First-principles data

With DFT (r2SCAN), we obtain for the (001) Bi1 Hf2 surface [I4/mmm, tetragonal] an adsorption energy of whole NH3 in r2SCAN of -1.04 eV.